First-principles data

Hf4MoGe3 (I4/mcm); HSEsol; density of states within about 0.4 eV of the Fermi energy: 0.359 states/eV per atom
La2Ni3IrSn4 (C222), Ga_Sn center (site 2 of 3), 1 of 12 replaced; BEEF-vdW; density of states within about 0.4 eV of the Fermi energy: 0.669 states/eV per atom
Mo5RuPtAl (Pmm2); HSE06; density of states within about 0.4 eV of the Fermi energy: 0.450 states/eV per atom
Zr4CuGa (I422); PBEsol; density of states within about 0.4 eV of the Fermi energy: 1.054 states/eV per atom
Nb (Im-3m); BLYP; density of states within about 0.4 eV of the Fermi energy: 1.484 states/eV per atom
LaIrIn4 (Pmma); r²SCAN+SOC; density of states within about 0.4 eV of the Fermi energy: 0.388 states/eV per atom
Ba2Sr2Cu (P4/mmm), neutral Sr_i center, 30-atom simulation cell; r²SCAN (remark: doubtful: the cell, or its vacuum, may be too small for this result); density of states within about 0.4 eV of the Fermi energy: 1.208 states/eV per atom
SrPd2SiAs (I4mm), neutral Pd interstitial, 25-atom cell; r²SCAN; density of states within about 0.4 eV of the Fermi energy: 0.428 states/eV per atom